a 4-layer stack of GaS in AbbA CaaC AbbA BccB stacking, sites lettered from the bottom, anions in capitals by DFT-LDA (remark: not checked against measurements) → valence band maximum relative to the vacuum above -5.826 eV, conduction band minimum relative to the vacuum above -4.225 eV
a bilayer of ZrSSe (Se-Zr-S from the bottom) on GaSe in AbbA BaC stacking, sites lettered from the bottom, anions in capitals, strained to a common lattice by optB86b-vdW (remark: not checked against measurements) → valence band maximum relative to the vacuum above -5.863 eV, conduction band minimum relative to the vacuum above -5.264 eV
bilayer of GaSe-type GaInTe2 (Te-Ga-In-Te from the bottom) on GaSe-type GaInTe2 (Te-In-Ga-Te from the bottom) in AbbA BaaB stacking, sites labeled bottom to top, uppercase for anions and lowercase for cations by HSE06 on r2SCAN+rVV10 geometries (remark: not checked against measurements) → valence band maximum relative to the vacuum above (at 0.12 of the way from Γ to K) -5.466 eV, share of the valence band maximum on layer 1 from the bottom 50 %, share of the valence band maximum on layer 2 from the bottom 50 %, conduction band minimum relative to the vacuum above (at M) -3.994 eV, share of the conduction band minimum on layer 1 from the bottom 50 %, share of the conduction band minimum on layer 2 from the bottom 50 %
SnSSe(Se-Sn-S)/SnS2 in AbC AbC stacking, SnSSe on top and its atoms listed from the bottom, stacking sequence read from the bottom up, capital letters denote anions, lattice-matched by strain by optB86b-vdW (remark: not checked against measurements) → valence band maximum relative to the vacuum above -6.340 eV, conduction band minimum relative to the vacuum above -5.663 eV
an NbOI2-type monolayer of TaOI2, relaxed from a polar start by r2SCAN+rVV10 (remark: not checked against measurements; it has no polar well) → valence band maximum relative to the vacuum above (at X) -5.287 eV, conduction band minimum relative to the vacuum above (at Y) -4.050 eV
bilayer of H-WSTe (Te-W-S from the bottom) on H-WSTe (S-W-Te from the bottom) in AbA BaB stacking, sites labeled bottom to top, uppercase for anions and lowercase for cations by optB86b-vdW (remark: not checked against measurements) → valence band maximum relative to the vacuum above -5.877 eV, conduction band minimum relative to the vacuum above -4.828 eV
stack of two identically oriented MoSi2N4 monolayers in the AbBcBbA BcCaCcB arrangement, out-of-plane pressure of 2 GPa, stacking labeled bottom to top, anions in uppercase by r2SCAN+rVV10 (remark: not checked against measurements) → valence band maximum relative to the vacuum above (at Γ) -5.222 eV, share of the valence band maximum on layer 1 from the bottom 94 %, share of the valence band maximum on layer 2 from the bottom 6 %, conduction band minimum relative to the vacuum above (at K) -3.542 eV, share of the conduction band minimum on layer 1 from the bottom 0.00 %, share of the conduction band minimum on layer 2 from the bottom 100 %
a CuInP2S6-type monolayer of AgInP2Se6, relaxed from a polar start, dipole pointing down by DFT-LDA (remark: not checked against measurements) → valence band maximum relative to the vacuum above -5.466 eV, conduction band minimum relative to the vacuum above -4.576 eV